{"compound": "2H-GaAs", "method": "PBE", "lowest Γ-point phonon frequency excluding acoustic modes (imaginary reported as negative) [cm⁻¹]": 55.72}
{"compound": "CaC2-type LaC2", "method": "r²SCAN", "lowest Γ-point phonon frequency excluding acoustic modes (imaginary reported as negative) [cm⁻¹]": 282.4}
{"compound": "orthorhombic ordered Pd2Ge0.5Si0.5", "space_group": "#31", "method": "SevenNet-0 (machine-learned potential)", "lowest Γ-point phonon frequency excluding acoustic modes (imaginary reported as negative) [cm⁻¹]": 40.29}
{"compound": "YbPbTe2", "space_group": "R-3m", "method": "SevenNet-0 (machine-learned potential)", "lowest Γ-point phonon frequency excluding acoustic modes (imaginary reported as negative) [cm⁻¹]": 41.72}
{"compound": "CuPt-ordered In0.5Ga0.5Sb", "method": "WC", "lowest Γ-point phonon frequency excluding acoustic modes (imaginary reported as negative) [cm⁻¹]": 35.27}
{"compound": "orthorhombic ordered Mg0.5Zn0.5O", "space_group": "#65", "system": "biaxially strained by +1.6% in the (001) plane", "method": "PET-OMAD-S (machine-learned potential)", "lowest Γ-point phonon frequency excluding acoustic modes (imaginary reported as negative) [cm⁻¹]": 72.34}
{"compound": "trigonal Zn2HgS2Se", "space_group": "#156", "method": "vdW-DF", "lowest Γ-point phonon frequency excluding acoustic modes (imaginary reported as negative) [cm⁻¹]": 29.74}
{"compound": "trigonal Al3As2Sb", "space_group": "#156", "system": "ε_[0001] = -0.75%, uniaxial", "method": "PBEsol", "lowest Γ-point phonon frequency excluding acoustic modes (imaginary reported as negative) [cm⁻¹]": 49.50}
{"compound": "tetragonal Ti2HgN2", "space_group": "#99", "method": "PET-OMAD-S (machine-learned potential)", "lowest Γ-point phonon frequency excluding acoustic modes (imaginary reported as negative) [cm⁻¹]": -30.12}
{"compound": "PtSe2", "system": "free-standing 2D crystal, uniaxial strain ε_yy = +0.5%, y in-plane and ⊥ shortest lattice vector", "method": "r²SCAN", "lowest Γ-point phonon frequency excluding acoustic modes (imaginary reported as negative) [cm⁻¹]": 177.3}
{"compound": "orthorhombic B2NP", "space_group": "#35", "method": "GFN1-xTB (tight binding)", "lowest Γ-point phonon frequency excluding acoustic modes (imaginary reported as negative) [cm⁻¹]": -167.2}
{"compound": "Al6P2As3Sb", "space_group": "Cm", "system": "+1.6% uniaxial strain along [001]", "method": "PET-MAD-S 1.6 (machine-learned potential)", "lowest Γ-point phonon frequency excluding acoustic modes (imaginary reported as negative) [cm⁻¹]": 81.21}
{"compound": "tetragonal Th3Si2", "space_group": "#127", "system": "biaxially strained by -1% in the (100) plane", "method": "r²SCAN", "lowest Γ-point phonon frequency excluding acoustic modes (imaginary reported as negative) [cm⁻¹]": 66.09}
{"compound": "tetragonal Ba3MgP2O", "space_group": "#123", "method": "PBE", "lowest Γ-point phonon frequency excluding acoustic modes (imaginary reported as negative) [cm⁻¹]": -122.3}
{"compound": "rhombohedral Sn2CGe", "space_group": "#160", "method": "PET-OMat-S (machine-learned potential)", "lowest Γ-point phonon frequency excluding acoustic modes (imaginary reported as negative) [cm⁻¹]": 62.09}
{"compound": "trigonal ordered Sc0.5Ga0.5N", "space_group": "#156", "system": "biaxially strained by +1.5% in the (11-20) plane", "method": "PBEsol", "lowest Γ-point phonon frequency excluding acoustic modes (imaginary reported as negative) [cm⁻¹]": 140.6, "direction-averaged optical dielectric constant": 6.638, "orientationally averaged refractive index in the long-wavelength limit": 2.576}
{"compound": "InGa2AlO6", "space_group": "R3", "method": "SevenNet-0 (machine-learned potential)", "lowest Γ-point phonon frequency excluding acoustic modes (imaginary reported as negative) [cm⁻¹]": 140.7}
{"compound": "BiTeI", "system": "free-standing 2D crystal, -1% in-plane biaxial strain", "method": "BLYP", "lowest Γ-point phonon frequency excluding acoustic modes (imaginary reported as negative) [cm⁻¹]": 57.01}
{"compound": "hexagonal WN", "space_group": "#186", "method": "SevenNet-l3i5 (machine-learned potential)", "lowest Γ-point phonon frequency excluding acoustic modes (imaginary reported as negative) [cm⁻¹]": 37.21}
{"compound": "tetragonal WSi2", "space_group": "I4/mmm", "system": "-2.4% biaxial strain in the (001) plane", "method": "PBEsol", "remark": "doubtful: differences from other cells or methods may come from unequal k-meshes, smearings or other settings", "lowest Γ-point phonon frequency excluding acoustic modes (imaginary reported as negative) [cm⁻¹]": 290.3}
{"compound": "AlNbO4", "space_group": "P-4m2", "method": "SevenNet-0+D3(BJ) (machine-learned potential)", "lowest Γ-point phonon frequency excluding acoustic modes (imaginary reported as negative) [cm⁻¹]": -112.7}
{"compound": "cubic CsCl", "space_group": "#221", "system": "biaxially strained by -4.5% in the (110) plane", "method": "PET-OMAD-S (machine-learned potential)", "lowest Γ-point phonon frequency excluding acoustic modes (imaginary reported as negative) [cm⁻¹]": 80.41}
{"compound": "hexagonal ZnSe", "space_group": "#186", "system": "in the ZnS lattice", "method": "PBEsol", "lowest Γ-point phonon frequency excluding acoustic modes (imaginary reported as negative) [cm⁻¹]": 16.06, "direction-averaged optical dielectric constant": 7.064, "expt.": "unstrained ZnSe (F-43m): electronic permittivity 5.7"}
{"compound": "orthorhombic CaSeO4", "space_group": "#63", "method": "r²SCAN", "lowest Γ-point phonon frequency excluding acoustic modes (imaginary reported as negative) [cm⁻¹]": 47.51}